1. Ta<sub>3</sub>NbMo<sub>2</sub> (P4/mmm): DFT (PBEsol) formation energy per atom -0.1 eV/atom
2. Cd<sub>4</sub>SSe<sub>3</sub> (Pmn2<sub>1</sub>), 6 GPa: DFT-LDA computed energy gap 0.7 eV
3. In2ZnHfN4 (Pm): revTPSS hole effective mass m<sub>h</sub>* harmonically averaged over directions 0.275 m₀
4. CsNa<sub>2</sub>ScP<sub>2</sub>O<sub>8</sub> (P-3m1): r2SCAN meta-GGA atomic volume 14 Å3/atom
5. MgCd<sub>3</sub>S<sub>4</sub> (P-43m), -2.4% isotropic strain within the (001) plane: MS2 total energy per atom referenced to zero strain 4.866 meV atom⁻¹, mean biaxial stress (tension positive) -1.278 GPa
6. Zn2KBO3Cl2 (R32): DFT-LDA (remark: without LO-TO splitting) highest-frequency Γ mode without LO–TO splitting 1280 cm-1
7. ZrTi2Pt3GeSi2 (Cm): DFT (PBEsol) atomic volume 18 Å3/atom
8. AlB<sub>3</sub>P<sub>3</sub>As (Pm): PET-OMAD-S (machine-learned potential) atomic volume 14 Å3/atom